Simulation summary

Task: estimate the PBE result for ordered Pb2Mo0.5W0.5O5 (Cm, no. 8).
Answer: electron band mass 1.23 m_0

Task: estimate the PBEsol result for ordered Cd0.2Zn0.8S (R3m, no. 160).
Answer: electron band mass 0.16 m_0

Task: estimate the PBEsol+D3(BJ) result for ordered InTe0.5Se0.5 (Pmn21, no. 31).
Answer: electron band mass 0.19 m_0

Q: What does r2SCAN give for WSSe (R3m, no. 160)?
A: The electron band mass is 0.50 m_0.

Q: What does r2SCAN+D3(BJ) give for an isolated sheet of β-GaS (4 ML)?
A: The electron band mass is 0.51 m_0.

Q: What does r2SCAN give for Ga2Al2Sb3As (Pm)?
A: The electron band mass is 0.07 m_0.

Task: estimate the LDA (VWN) result for an isolated sheet of MoSeTe.
Answer: electron band mass 0.60 m_0

Q: What does PBEsol+D3 give for ordered Mg0.75Zn0.25S (Cmmm, no. 65)?
A: The electron band mass is 0.27 m_0.